Boltzmann equation in the hybrid HSE06 run on Al4Ge3O12 (space group C2/m), temperature: 300 finished: average lattice thermal conductivity at 300 K from the Boltzmann transport equation (HSE06) = 22.88 W/mK, smallest principal value of the HSE06 BTE lattice thermal conductivity tensor at 300 K = 13.91 W/mK, lattice thermal conductivity anisotropy ratio κ_max/κ_min at 300 K (BTE, HSE06) = 2.62, mean ratio of phonon linewidth to phonon frequency at 300 K from the Boltzmann equation with HSE06 force constants = 0.86 %, κ_C/(κ_P + κ_C) at 300 K (phonon BTE, HSE06) = 2.44 %
HSE run on Al2Nb2O7 (aluminum niobium oxide) (space group C2/m) finished: theoretical lowest direct bandgap = 0.72 eV, theoretical E_g (with SOC) = 0.61 eV, mass density = 4.72 g cm⁻³, signed distance to the hull of all other phases (positive above) = 101 meV atom⁻¹